Simulation summary

Ta3Si (P42/n), (210) surface
functional: r2SCAN+rVV10
work function: 3.92 eV

Al₂CaSi₂ (I4/mmm), (1 0 3) facet
functional: DFT-r2SCAN
work function: 3.76 eV

γ-BeCu, (2 1 1) facet
functional: DFT-r2SCAN
work function: 4.48 eV

ScNdSb (I4/mmm), (0 0 1) facet
functional: DFT-r2SCAN
work function: 2.44 eV

PaZrCo (P4/mbm), (111) surface, no spin
functional: DFT-r2SCAN
work function: 3.53 eV

CsCl-type MgRh (Pm-3m), (210) surface
functional: DFT-r2SCAN
work function: 3.93 eV

Ti4CuN2 (Cmcm), (130) surface
functional: DFT-r2SCAN
work function: 3.85 eV

AlFe₅Mn₂ (R-3m), (10-17) facet
functional: DFT-r2SCAN
work function: 3.74 eV

Ta₂TiB₂ (P4/mbm), (3 0 1) facet
functional: DFT-r2SCAN
work function: 4.05 eV

SnPtLa₃ (Pnma), (0 0 1) facet
functional: r2SCAN+rVV10
work function: 2.48 eV

Ti9C2N4 (P-3c1), (11-23) surface
functional: DFT-r2SCAN
work function: 3.96 eV

NiSc (Pm-3m), (2 2 1) facet, no spin
functional: r2SCAN+rVV10
work function: 3.45 eV